DFT results

Compound & Space group & Functional & Result \\
\hline
BaF$_9$Zn$_3$ & P6/mmm & r²SCAN & nearest-neighbour bond length d(Zn–F) 1.93 Å; nearest-neighbour bond length d(Ba–F) 3.09 Å \\
AlGeNi$_4$ & Pmc2$_1$ & r²SCAN & nearest-neighbour bond length d(Ni–Ge) 2.35 Å; nearest-neighbour bond length d(Ni–Al) 2.39 Å \\
Sr2Pt2Zn15 & R-3m & r²SCAN & minimum Zn–Zn interatomic distance 2.55 Å; nearest-neighbour bond length d(Pt–Zn) 2.72 Å; nearest-neighbour bond length d(Sr–Pt) 3.07 Å \\
Ga$_2$La$_4$Zn & R-3m & r²SCAN & nearest-neighbour bond length d(La–Ga) 3.17 Å; nearest-neighbour bond length d(La–Zn) 3.25 Å \\
Mg$_2$ScZr & P4mm & r²SCAN & minimum Mg–Mg interatomic distance 3.12 Å; nearest-neighbour bond length d(Sc–Zr) 3.13 Å \\
As$_2$Pd$_8$Sn & P-1 & r²SCAN & nearest-neighbour bond length d(Pd–As) 2.44 Å; nearest-neighbour bond length d(Pd–Sn) 2.70 Å \\
CuMn$_2$NNi & P4/mmm & r²SCAN & nearest-neighbour bond length d(Ni–N) 1.86 Å; nearest-neighbour bond length d(Mn–N) 1.96 Å; nearest-neighbour bond length d(Mn–Cu) 2.70 Å \\
Rb2Ag2ZrSe4 & C222 & r2SCAN+rVV10 & nearest-neighbour bond length d(Zr–Se) 2.55 Å; nearest-neighbour bond length d(Ag–Se) 2.67 Å; nearest-neighbour bond length d(Rb–Se) 3.58 Å \\
Hf3Zr4TiN8 & R-3m & r²SCAN & nearest-neighbour bond length d(Ti–N) 2.22 Å; nearest-neighbour bond length d(Hf–N) 2.23 Å; nearest-neighbour bond length d(Zr–N) 2.29 Å \\
CaCo$_4$Fe$_4$O$_{24}$Sr$_7$ & R3m & r2SCAN+U & nearest-neighbour bond length d(Co–O) 1.89 Å; nearest-neighbour bond length d(Fe–O) 1.90 Å; nearest-neighbour bond length d(Ca–O) 2.62 Å; nearest-neighbour bond length d(Sr–O) 2.68 Å \\
K3Lu(PO4)2 & P21/m & r²SCAN & nearest-neighbour bond length d(P–O) 1.53 Å; nearest-neighbour bond length d(Lu–O) 2.20 Å; nearest-neighbour bond length d(K–O) 2.58 Å \\
PdZnZr$_6$ & I4/mmm & r²SCAN & nearest-neighbour bond length d(Zr–Pd) 2.93 Å; nearest-neighbour bond length d(Zr–Zn) 2.93 Å; minimum Zr–Zr interatomic distance 3.18 Å \\
BrCl$_3$Fr$_4$ & Cmmm & r2SCAN+rVV10 & nearest-neighbour bond length d(Fr–Cl) 3.51 Å; nearest-neighbour bond length d(Fr–Br) 3.63 Å \\
AsBi$_2$SeSr$_6$ & P2$_1$/c & r2SCAN+rVV10 & nearest-neighbour bond length d(Sr–As) 2.99 Å; nearest-neighbour bond length d(Sr–Se) 3.04 Å; nearest-neighbour bond length d(Sr–Bi) 3.37 Å \\
CeTcPH & P4/nmm & r²SCAN & nearest-neighbour bond length d(Tc–P) 2.36 Å; nearest-neighbour bond length d(Ce–H) 2.43 Å \\
CHfInTi & P6$_3$mc & r²SCAN & nearest-neighbour bond length d(Ti–C) 2.15 Å; nearest-neighbour bond length d(Hf–C) 2.25 Å; nearest-neighbour bond length d(Ti–In) 3.03 Å \\
CuO$_8$P$_2$Sr$_2$ & C2/m & r²SCAN & nearest-neighbour bond length d(P–O) 1.51 Å; nearest-neighbour bond length d(Cu–O) 1.93 Å; nearest-neighbour bond length d(Sr–O) 2.47 Å \\
In$_2$IrLa$_3$ & Cmmm & r²SCAN & nearest-neighbour bond length d(La–Ir) 2.70 Å; minimum In–In interatomic distance 3.23 Å \\
Ag$_2$Mg$_3$Zr & P4/mmm & r²SCAN & nearest-neighbour bond length d(Mg–Ag) 2.85 Å; nearest-neighbour bond length d(Mg–Zr) 3.19 Å \\
Cl$_3$CsCu & C2/m & r2SCAN+rVV10 & nearest-neighbour bond length d(Cu–Cl) 2.28 Å; nearest-neighbour bond length d(Cs–Cl) 3.54 Å \\
SbV & Pmma & r2SCAN+rVV10 & minimum V–V interatomic distance 2.60 Å; nearest-neighbour bond length d(V–Sb) 2.62 Å \\
Br$_6$GaNpTl & P4$_2$nm & r2SCAN+U & nearest-neighbour bond length d(Np–Br) 2.76 Å; nearest-neighbour bond length d(Ga–Br) 2.92 Å; nearest-neighbour bond length d(Tl–Br) 3.26 Å \\
BCaLiO$_3$ & Pbca & r²SCAN & nearest-neighbour bond length d(B–O) 1.37 Å; nearest-neighbour bond length d(Li–O) 1.98 Å; nearest-neighbour bond length d(Ca–O) 2.36 Å \\
Ag$_2$BaSn$_2$Sr$_2$ & R-3m & r²SCAN & nearest-neighbour bond length d(Ag–Sn) 2.92 Å; nearest-neighbour bond length d(Sr–Sn) 3.27 Å; nearest-neighbour bond length d(Ba–Ag) 3.72 Å \\